Simulation summary

YSc2InN4 in I-4m2, (100) surface, 4.6 Å film; PET-MAD-S 1.6 (machine-learned potential); surface energy per unit area 1.09 J m-2
layered LiTiO2 in R-3m, (11-20) surface, 4.3 Å film; LDA (remark: doubtful: it includes the strain energy of another functional's geometry); surface energy per unit area 2.08 J m-2
(100) tetragonal In5N2P2As surface in I-4m2, t_film = 7.9 Å; SevenNet-0 (machine-learned potential); surface energy per unit area 0.45 J m-2
(11-20) trigonal MgZn3S2Se2 surface in P3m1, t_film = 4.0 Å; r²SCAN+D3(BJ)-ATM (remark: doubtful: it includes the strain energy of another functional's geometry); surface energy per unit area 0.45 J m-2